First-principles data

crystal & space group & case & functional & calculated electronic band gap [eV] & observed \\
\hline
WRu8 & I4/mmm & - & HISS & 0.00 & - \\
monoclinic Cr$_5$Te$_8$ & - & - & AM05 & 0.00 & - \\
Al2 Au1 Co2 Fe1 Ti2 & #115 & +0.75% (001) biaxial strain & DFT-PBEsol & 0.00 & - \\
Be3 S4 Te2 Zn3 & #156 & -0.75% (0001) biaxial strain & DFT-HSE06 & 2.35 & - \\
Al5 As1 Ga1 P5 & #25 & +2.25% [001]/[010] shear strain & DFT (LDA) & 1.24 & - \\
Sr2AlNbO6 & Fm-3m & -1.5% biaxial strain in the (001) plane & M06-2X & 7.94 & - \\
I1 K1 Ni1 O6 & #149 & uniaxial [0001] strain of -1.2% & vdW-DF-C09 & 1.17 & - \\
O3 Sr1 Ti1 & #74 & - & GW (G₀W₀@HSE06) & 3.59 & O3 Sr1 Ti1 (cubic perovskite, Pm-3m): band gap = 3.2 eV \\
Co1 Cu6 & #148 & - & HISS & 0.00 & - \\
BaSrNH & P63mc & on the lattice of BaCaNH & DD-r2SCANH & 2.39 & - \\
Hg1 S1 Sn1 & #11 & - & DFT-HSE06 & 0.00 & - \\
Cu2 Ge1 Se4 Zn1 & #42 & - & DFT-HSE06 & 0.84 & Cu2 Ge1 Se4 Zn1 (tetragonal): band gap = 1.63 eV \\
As1 Cs1 K2 O4 & #121 & uniaxial [110] strain of +1% & rSCAN & 4.13 & - \\
Sc3Ga2Al2N7 & R3m & - & r2SCAN0 & 2.80 & - \\
Au2 I4 K1 Tl1 & #23 & -3.6% (010) biaxial strain & MN12-SX & 3.39 & - \\
Ag3 F3 O3 Te1 & #146 & - & r2SCAN-L & 0.17 & - \\
Nb1 Ni2 Si3 & #160 & - & DFT-PBEsol & 0.00 & - \\
B1 ZnO & - & uniaxial [001] strain of +1.5% & sX-LDA & 2.93 & unstrained ZnO (wurtzite, P63mc): band gap = 3.2 eV \\
Al1 As3 In2 & #44 & - & HSE06@PBE & 1.00 & - \\
O8 Sr6 Ta1 & #225 & -3% equibiaxial strain in (001), other strain components zero & DFT-HSE06 & 0.00 & - \\
Ba3 O9 Ti2 Zr1 & #38 & +0.5% (001) biaxial strain & LAK & 2.64 & - \\
Cd1 Mg1 O6 Zn4 & #143 & - & WC & 0.84 & - \\
B6 Ca1 O12 Pb2 & #148 & - & revM11 & 10.75 & - \\
MnFe2Ni5 & Cmmm & - & vdW-DF-C09 & 0.00 & - \\